{"compound": "InGa3Se4", "space_group": "P21/m", "method": "PET-OMAD-S+D3(BJ) (machine-learned potential)", "heat of formation [eV per atom]": -0.48}
{"compound": "GeSb₂STe₃", "system": "ultrathin sheet", "method": "DFT-PBEsol", "cell parameter a [Å]": 4.117, "b-axis length [Å]": 7.121, "mean nearest-neighbour distance [Å]": 2.856, "thickness between the outermost atoms [Å]": 10.39, "mean bond length at the S site for 6-fold coordination [Å]": 2.852}
{"compound": "4H-zinc(II) sulfide", "system": "neutral V_Zn (site 1 of 2), under -1.5% of biaxial strain in the (0001) plane, 32-atom cell", "method": "DFT-PBEsol", "average displacement of first-nearest-neighbor atoms away from the defect site [Å]": -0.097, "maximum host-atom displacement [Å]": 0.142}
{"compound": "GeSi₂N₄", "space_group": "Pm, no. 6", "system": "neutral Si_Ge (site 2 of 2), 28-atom cell", "method": "DFT-PBE", "average displacement of first-nearest-neighbor atoms away from the defect site [Å]": -0.079, "maximum host-atom displacement [Å]": 0.086}
{"compound": "ZnO", "system": "(110) film, about 9 Å thick, with Ni for the outermost Zn", "method": "DFT-PBEsol", "work function φ [eV]": 5.45}
{"compound": "CoAlO₃(112̄0) surface", "space_group": "R3̄, no. 148", "system": "4.8 Å film", "method": "PBE+U", "ionisation energy [eV]": 6.17}
{"compound": "hafnium zirconate", "space_group": "P2₁, no. 4", "method": "DFT-PBE", "heat of formation [eV per atom]": -3.46}
{"compound": "NbW₂S₆", "system": "Bi_S (next to 1 Nb and 2 W) in a sheet, 1 in 30", "method": "DFT-PBEsol", "remark": "doubtful", "work function φ [eV]": 5.73}